Calculated properties

formula & space group & system & method & remark & result \\
\hline
As$_{2}$Ga$_{3}$P & #44 & (100) face, 7.9 Å film & DFT-PBE & doubtful: it includes the strain energy of another functional's geometry & surface energy σ 0.60 J/m^2 \\
wolframite-type scandium tantalate & #13 & (010) face, 17.0 Å film & r2SCAN+D3(BJ) & - & E$_{vac}$ − E$_{CBM}$ 2.76 eV \\
S$_{3}$SeVW & #156 & neutral S antisite on the W site, 24-atom cell & PBE+D3(BJ) & - & average DOS within approximately ±0.4 eV of the Fermi level 0.472 states/eV per atom; spin polarization near the Fermi level -8.40 %; total spin moment per cell 2.976 μB; maximum local spin moment 0.605 μB \\
Mg2Zr3O8 & P63mc & - & revTPSS & - & calculated max. energy gap near E$_{F}$ 4.231 eV; calculated HOMO-LUMO gap 4.231 eV \\
ordered MgSe$_{0.4}$Te$_{0.6}$ & #12 & Hg replacing Mg (site 3 of 3), 1 in 15 & DFT-r2SCAN & - & substitution energy 2.62 eV \\
Sr2Pb3 & P4/mbm & (100) surface, 16.9 Å film & optB88-vdW & - & surface energy σ 0.58 J/m^2 \\
fcc Ir & Fm-3m & Fe substituting for Ir, 1 in 27 & DFT-PBE & - & average DOS within approximately ±0.4 eV of the Fermi level 0.961 states/eV per atom; spin polarization near the Fermi level 4.66 %; total spin moment per cell 1.73 μB; maximum local spin moment 2.388 μB \\
ordered Mg$_{0.25}$Zn$_{0.75}$O & #44 & (100) face, 8.6 Å film & DFT-PBEsol & - & ionization potential 5.41 eV \\
BaH$_{3}$NO$_{6}$Sr & #174 & - & HSE06@PBE & - & calculated bandgap energy 4.84 eV \\
GeSi2N4 & Cc & neutral Ge vacancy, 28-atom cell & DFT-PBEsol & - & mean outward NN displacement Δr around the defect 0.001 Å; displacement d$_{max}$ of the most displaced host atom 0.108 Å \\
ordered TiGe$_{0.5}$Si$_{1.5}$ & #5 & Ga replacing Ge, 1 in 6 & DFT-PBEsol & - & average DOS within approximately ±0.4 eV of the Fermi level 0.379 states/eV per atom \\
AsMoP$_{2}$TaW & #8 & - & DFT-r2SCAN & - & average DOS within approximately ±0.4 eV of the Fermi level 0.394 states/eV per atom \\
HfN$_{3}$Ti$_{2}$ & #164 & - & DFT-PBEsol & without LO-TO splitting & highest-frequency Γ mode without LO–TO splitting 579 1/cm \\
CoMnTi$_{2}$ & #123 & (110) face, 4.2 Å film & DFT-PBE & - & E$_{vac}$ − E$_{F}$ 4.06 eV \\
Al2CS & R3m & (11-20) surface, 10.2 Å film & DFT-PBE & - & E$_{vac}$ − E$_{F}$ 4.02 eV \\
HfSTe & #156 & sheet, 2 layers & rVV10 & doubtful & E$_{vac}$ − E$_{F}$ 4.91 eV \\